Simulation summary

Calculations on NaMoS3 (Pm-3m) (at 6 GPa) with DFT-PBE yield a calculated band gap of 0.0 eV. With HSE06@PBE, we obtain for a sheet of WSTe a calculated band gap of 1.9 eV.